Calculated properties

crystal & space group & theory & remark & Cu$_{2}$CdSiS$_{2}$Te$_{2}$–Ag$_{2}$CdSiS$_{2}$Te$_{2}$ mixing energy (Fmm2 endmembers as reference) [meV/atom] \\
\hline
AgCdCuS$_{2}$SiTe$_{2}$ & C2, No. 5 & DFT (LDA) & doubtful: it includes the strain energy of another functional's geometry & -2.394 \\